Crystal; System; Theory; Remark; Result
β-Si3N4(10-10) with 4.5 NH2 and 4.5 NH per nm²; etch step (*N)3Si(NH2) + HF(g) + H2O(g) → (*N)3SiF + H2O(g) + NH3(g) (HF replacing NH2, with H2O as the proton's relay), 1.32 nm² cell; RPBE//r2SCAN+rVV10; not checked against measurements; "overall reaction energy (isolated reactants to isolated products) -1.02 eV; net energy change from separated reactants to separated products at the best site located -1.19 eV; energy of reaction from infinitely separated reactants to surface-bound products prior to desorption -1.38 eV"
surface reaction CC(O)CHC(O)O_ads → OC(O)CHCO_ads + C_ads over Pt(111); -; optB88-vdW//rev-vdW-DF2; not checked against measurements; energy of reaction with all species adsorbed separately -0.46 eV
SiH₂I₂(ad) → SiHI₂(ad) + H(ad) on Co/Si-terminated CoSi(100) precovered with 8.5 × 10¹⁴ Cl atoms/cm²; surface cell area 1.17 nm²; RPBE//rev-vdW-DF2; "not checked against measurements; the surface itself rearranges; it may split as it lands; the layer rearranges into a higher form than its reference, and a lower one may exist"; energy of reaction with all species adsorbed separately 2.49 eV
Si(100)-(2×1), with one F on each dimer atom; "etch step (*Si)GeF3 → *SiF + GeF2(g) (GeF2 leaving; once the site has reacted with 2 F2; Ge in place of the reacting Si atom), 1.18 nm² cell"; rev-vdW-DF2//r2SCAN+rVV10; r2SCAN+rVV10 missed its lab check on desorption; net reaction energy after product desorption 0.12 eV
amorphous SiO2 with 4.1 OH per nm²; "reaction O-H* + O-SiMe2Cl* → (O)2SiMe2* + HCl (later ligand exchange; following O-H* + SiMe2Cl2 → O-SiMe2Cl* + HCl; the grafted Si is bonded to one O of the surface), 1.45 nm² cell"; rev-vdW-DF2//r2SCAN+rVV10; "not checked against measurements; one patch of a glass that a learned potential made"; "energy of reaction to the separated products 0.55 eV; reaction energy to the adsorbed products, before desorption 0.26 eV; product desorption energy 0.29 eV"
cyclo[CH₂CH₂CH₂CH₂CH₂CH]* → cyclo[CH₂CH₂CH₂CH₂CHCH]* + H* on the Si/Ti-terminated C54-TiSi₂(131) surface (axes a < b < c); -; rev-vdW-DF2; not checked against measurements; energy of reaction with all species adsorbed separately 0.35 eV
NH₃* → NH₂* + H* on Rh(111) at an hfac precoverage of 1.3 nm⁻²; 1.57 nm² cell, hfac: hexafluoroacetylacetonate; r2SCAN+rVV10//rev-vdW-DF2; "not checked against measurements; the slab's lower magnetic state isn't used"; energy of reaction with all species adsorbed separately 0.39 eV
hydroxylated monoclinic ZrO2(-111), with 2.3 terminal OH, 2.3 bridging OH and 2.3 H2O per nm²; etch step *Zr + *OH + HF(g) + NH3(g) → *Zr-F + H2O(g) + NH3(g) (HF turning OH into H2O, with NH3 as the proton's relay), 1.33 nm² cell; HSE06-D3(BJ)//r2SCAN+rVV10; "not checked against measurements; the product is barely a minimum"; energy of reaction from infinitely separated reactants to surface-bound products prior to desorption -2.01 eV
dissociation of Al(CH₃)₃* into Al(CH₃)₂* and CH₃* on the Al-terminated Al₃Ti(110) slab precovered by N(CH₃)₂ at 3.6 per nm²; surface cell area 1.4 nm²; rev-vdW-DF2; "this method puts whole depositions too far uphill; an adsorbed state may be short-lived; it may split as it lands; the layer rearranges into a higher form than its reference, and a lower one may exist"; energy of reaction with all species adsorbed separately -0.13 eV
the reaction Cu(dmap)* → Cu* + dmap* on Al/Cu-terminated θ-CuAl2(101); dmap: 1-dimethylamino-2-propoxide; optB88-vdW//rev-vdW-DF2; this method puts whole depositions too far uphill; energy of reaction with all species adsorbed separately -0.21 eV
CoCl₂* → CoCl* + Cl* on Al/Co-terminated CoAl(110) with 6.6 Cl per nm² already adsorbed; surface cell area 0.91 nm²; r2SCAN+rVV10//rev-vdW-DF2; "this method puts whole depositions too far uphill; the energy of spin polarization is rev-vdW-DF2's; the slab's lower magnetic state isn't used; may be off by tenths of an eV, from the treatment of spin"; energy of reaction with all species adsorbed separately 0.39 eV
*HCOOH → *CHOH + *O on (CH₃)₃CN*-precovered Mo(110), 2.9 (CH₃)₃CN* nm⁻²; surface cell area 1.75 nm²; rev-vdW-DF2; not checked against measurements; energy of reaction with all species adsorbed separately -1.42 eV
reaction H₂* + Br* → HBr* + H* on Mo/Si-terminated tetragonal MoSi₂(110); -; rev-vdW-DF2; not checked against measurements; energy of reaction with all species adsorbed separately 1.39 eV
monolayer MoS₂ with a top-layer S vacancy fraction of 1/16; etch step XeF2(g) → F (held as an anion, near the surface but with no covalent bond to it) + F (on 3 Mo) + Xe (near the surface, with no covalent bond to it) (XeF2 breaking its Xe-F bond), 1.40 nm² surface cell; r2SCAN+rVV10; not checked against measurements; E(product) − E(separated reactants) -2.22 eV
clean zincblende ZnS(110); "etch step *Zn + *SH + HCl(g) → *Zn-Cl + H2S(g) (HCl turning SH into H2S; once the site has reacted with 1 HCl), 1.22 nm² surface cell"; rev-vdW-DF2//r2SCAN+rVV10; "not checked against measurements; the product is barely a minimum"; energy change from the separated reactants to the products as adsorbed, desorption not included 0.16 eV
Al–ligand bond cleavage on Al-terminated NiAl(100) (Al(N(CH₃)₂)Cl* → AlCl* + N(CH₃)₂*); -; RPBE//rev-vdW-DF2; this method puts whole depositions too far uphill; energy of reaction with all species adsorbed separately -0.30 eV